fcc Cu Σ11 (113)[1-10] symmetric tilt GB with Zn at the boundary, taking the place of copper atoms, 4.72 solute atoms per square nanometre by r2SCAN meta-GGA => nearest-neighbor Zn-Cu distance (shortest) 2.53 angstrom, net atomic charge of the Zn solute from Bader analysis 0.25 e, expansion normal to the boundary relative to the clean boundary 0.08 angstrom